| formula | system | theory | remark | reorganization energy in charge state -1, from the optimized geometry of charge state -2 [eV] | reorganization energy in charge state -2, from the optimized geometry of charge state -1 [eV] |
|---|---|---|---|---|---|
| β-Si3N4 | complex formed by a Hf-for-Si substitution and a Ge-for-Si substitution, net magnetization 1 μB (q = -1), 0 μB (q = -2), metastable geometry for q = -1 | DD-r2SCAN | it has rearranged away from the named sites; one charge is never the lowest (negative U); such values missed their lab check | 1.57 | 1.40 |